DFT results

We ran DFT (r2SCAN) on Co2IrGa3 [P4/mmm] and found that its ε1 at 633 nm is 1.7 and its imaginary part of the dielectric function at 633 nm is 17.

We ran DFT (r2SCAN) on BaRu2Ge2 [I4/mmm] and found that its ε1 at 633 nm is 6.6 and its imaginary part of the dielectric function at 633 nm is 12.